DFT results

crystal; space group; theory; remark; result; measured
LiEuPSe4; Ama2, orthorhombic; RPBE; "it relaxed far from the starting structure; in its own antiferromagnetic order"; net magnetization 0.0 μB/atom; -
Cs2W3O9(TeO3); P63; revPBE; -; formation energy per atom -1.9 eV/atom; -
K2EuSiSe5; P2_1/c, monoclinic; DFT-LDA; -; theoretical E_g 0.3 eV; band gap = 2.0 eV (monoclinic)
spinel Si3N4; -; HSE; -; Debye characteristic temperature 1337 K; Si3N4 (phase not stated): Debye temperature = 1150 K